DFT results

rev-vdW-DF2 predicts that the band of the rock of CH3 bonded to N (mixed with the antisymmetric N-C stretch of CH3 bonded to N; the 3rd highest in wavenumber of 3 such; 2 modes per cell) at the reacting site before the step SiMe3* → SiMe2* + Me* (earlier: SiMe3(NMe2) dissociates at its bond to NMe2) on bare (0001)-oriented Ru (cell area 1.0 nm²) (remark: such values missed their lab check in r2SCAN+rVV10) has an intensity-weighted mean harmonic frequency of 1022 cm-1.

DFT-r2SCAN predicts that an O atom (bonded to 4 In; 3.51 Å from the defect) at an O vacancy holding two H (charge +2; as one H on metal and a hydroxyl; the missing O was bonded to 3 In; nearest metals In at 2.2 Å, In at 2.3 Å, In at 2.4 Å, In at 3.2 Å and In at 3.2 Å) in am-In2O3 (remark: not checked against measurements; a learned potential made the glass; without the cell's charged background, about 0.2 eV higher per unit of positive charge; with the core hole its sign may differ) has an O 1s BE shift (initial state only) vs. mean O BE of the defect-free film of 0.31 eV and a change in the atom's initial-state O 1s binding energy on introducing the defect of 0.18 eV.

LAK on r2SCAN geometries predicts that P-4m2 GaAlAs2 doped with 1.4×10²¹ cm⁻³ Zn (12.5% of the Ga sites) (ordered alloy, neutral dopants in a periodic supercell, undoped r2SCAN lattice parameters, without SOC) (remark: the same calculation in HSE06 missed its lab check) has a calculated host band gap change from the same number of free holes alone (jellium countercharge, no dopant atoms) of 0.018 eV, an optical bandgap increase of the undoped host with as many holes in a homogeneous neutralizing background of 0.340 eV, an optical effective mass of the undoped host with the same number of holes in a jellium background of 0.529 m_0 and an unscreened plasma energy Ep of the host crystal with the same hole density compensated by jellium instead of dopant ions of 1.89 eV.

PBEsol on HSE06 geometries gives the C-vacancy pair (C_O–V_O) in ferroelectric orthorhombic HfO2 (charge +1, spin 1/2, on the O site with 4 Hf at a mean 2.18 Å and the O site with 4 Hf at a mean 2.18 Å, about C1 symmetry, nucleus: O with 3 Hf at 2.03 to 2.13 Å, 2.78 Å from the atom with the most spin) (remark: this charge is never the stable one; the electron may be partly the host's own) an isotropic hyperfine interaction with the oxygen-17 nucleus of -9.36 MHz, an A_dip(¹⁷O) (A∥ = A_iso + 2A_dip) of -7.47 MHz, a ¹⁷O NQCC of 1.16 MHz and a Voronoi spin population of the atom of 0.052 electrons.